First-principles data

## Mn5Ir3Pd4 in P4/mmm
r²SCAN results
compression modulus: 177 GPa